Task: estimate the Boltzmann equation in r2SCAN+rVV10 result for ThSrAsP in F4̄3m, #216 (temperature: 300, grain: 50).
Answer: average lattice thermal conductivity at 300 K from the Boltzmann transport equation with r2SCAN 6.36 W m⁻¹ K⁻¹, lattice thermal conductivity along the least conductive direction at 300 K (BTE, r2SCAN) 6.36 W m⁻¹ K⁻¹, highest-to-lowest directional ratio of lattice thermal conductivity κ_l at 300 K obtained by solving the BTE with r2SCAN force constants 1.00, mean relative phonon linewidth at 300 K (BTE, r2SCAN) 0.91 %, relative coherence contribution to the lattice thermal conductivity at 300 K (BTE, r2SCAN) 2.17 % and average lattice thermal conductivity at 300 K for a grain size of 50 nm (r2SCAN+rVV10) 2.2 W m⁻¹ K⁻¹

Q: What does r2SCAN+U give for VO(SO₄) (oxovanadium(IV) sulfate) in C2, #5?
A: The E_f is -1.91 eV per atom.
As measured, VO(SO4) (phase not stated) has a formation enthalpy of -312.5 kcal/mol (298 K).

Q: What does the Boltzmann equation for a metal (r2SCAN, scaled by Ziman's formula, with PBEsol's spin-orbit correction) give for Sc₂SbAs in R3̄m, #166 (spin-orbit: if heavy)?
A: The electrical resistivity due to phonon scattering at 77 K in the Ziman approximation, using r2SCAN with any correction for spin-orbit interaction is 2.25 micro-ohm cm.

Task: estimate the r²SCAN result for LaSiN₂H in Pca2₁, #29 (temperature: 300).
Answer: κ_L along the highest-κ direction at 300 K (r2SCAN, BTE) 19.72 W m⁻¹ K⁻¹, direction-averaged phonon thermal conductivity of the isotopically pure crystal at 300 K from the Boltzmann transport equation with r2SCAN 15.63 W m⁻¹ K⁻¹, Γ_4ph/Γ_total of heat-carrying phonons at 300 K (r2SCAN, BTE) 4.1 %, phonon MFP at 50% of cumulative κ_L at 300 K from the Boltzmann transport equation with r2SCAN 90.8 nm, lattice thermal conductivity along the a axis at 300 K from the Boltzmann transport equation with r2SCAN 16.39 W m⁻¹ K⁻¹ and component of the lattice thermal conductivity tensor along b at 300 K (DFT-r2SCAN, BTE) 10.46 W m⁻¹ K⁻¹

Q: What does r2SCAN+U give for PtMnO₄ in P2/m, #10?
A: The density ρ is 8.61 g/cm³, the ΔE vs. competing phases is 18 meV/atom and the N(E_F) is 0.19 per eV per atom.

Q: What does Boltzmann equation in r2SCAN give for GaInAg₂Te₃Se in P1, #1 (temperature: 300)?
A: The average lattice thermal conductivity at 300 K from the Boltzmann transport equation with r2SCAN is 1.17 W m⁻¹ K⁻¹, the lattice thermal conductivity along the least conductive direction at 300 K (BTE, r2SCAN) is 1.13 W m⁻¹ K⁻¹, the highest-to-lowest directional ratio of lattice thermal conductivity κ_l at 300 K obtained by solving the BTE with r2SCAN force constants is 1.08, the mean relative phonon linewidth at 300 K (BTE, r2SCAN) is 4.62 % and the relative coherence contribution to the lattice thermal conductivity at 300 K (BTE, r2SCAN) is 7.11 %.

Task: estimate the r2SCAN+U+rVV10 result for CuCl₃ in P1̄, #2.
Answer: density ρ 3.13 g/cm³

Task: estimate the r2SCAN+rVV10 result for GeSiN2 in P3m1.
Answer: density ρ 4.24 g/cm³, ΔE vs. competing phases 472 meV/atom and cohesive energy E_c 4.99 eV per atom

Q: What does r²SCAN give for Ba3Sr2Co2N4 in P21/c (temperature: 300)?
A: The Γ_4ph/Γ_total of heat-carrying phonons at 300 K (r2SCAN, BTE) is 24.0 % and the phonon MFP at 50% of cumulative κ_L at 300 K from the Boltzmann transport equation with r2SCAN is 19.6 nm.

Task: estimate the PBEsol result for AcMg2Al2 in I4/mmm.
Answer: E_f -0.23 eV per atom

Task: estimate the r2SCAN+rVV10 result for KGeSb in P63mc.
Answer: density ρ 4.10 g/cm³, ΔE vs. competing phases 46 meV/atom and cohesive energy E_c 2.92 eV per atom

Task: estimate the r²SCAN result for RhNaS₂ in R3̄m, #166.
Answer: density ρ 4.47 g/cm³, ΔE vs. competing phases 10 meV/atom and cohesive energy E_c 4.04 eV per atom

Q: What does r²SCAN give for Rh₂MgS₄ in Fd3̄m, #227?
A: The r2SCAN electronic dielectric constant is 10.21.

Task: estimate the r²SCAN result for Mg8Pd9Sn8 in F-43m.
Answer: difference in %R between polarizations (λ = 633 nm) 0 points

Q: What does r2SCAN+rVV10 give for the (012) surface of CoIrSe3 in P21/c (no spin)?
A: The WF is 5.12 eV.

Task: estimate the the Boltzmann equation for a metal (on r2SCAN's electron-phonon coupling, with PBEsol's spin-orbit correction) result for Sc₂AsTe in R3̄m, #166.
Answer: electron MFP at 300 K (r²SCAN, incl. SOC correction if any) 7.7 nm, resistivity due to electron-phonon scattering at 300 K 24.43 micro-ohm cm, electrical resistivity of a square nanowire 8 nm wide at 300 K (r2SCAN, with any SOC correction) 36.8 micro-ohm cm, Drude relaxation time at 300 K (r2SCAN, with any spin-orbit correction) 14.3 fs, resistivity anisotropy ρ_max/ρ_min (r2SCAN, with any spin-orbit correction) 2.39 and lowest principal value of ρ_e-ph at 300 K from r2SCAN with any correction for spin-orbit interaction 19.70 micro-ohm cm